{"formula": "In(OH)₂(H₂O)-NHIn(OH)₂(H₂O) (InN cluster model) + HF + H₃O⁺ at TS1 of aqueous In-N bond cleavage", "case": "3 further explicit waters, etchant at 1 mol/L, its parts already together, a path on which the metal first binds the new group; at this point: In-F forms", "xc": "ωB97M-V/SMD//B3LYP-D4", "Wiberg bond index of the In–N bond to the leaving group": 0.50, "forming-bond In–F Wiberg index": 0.13}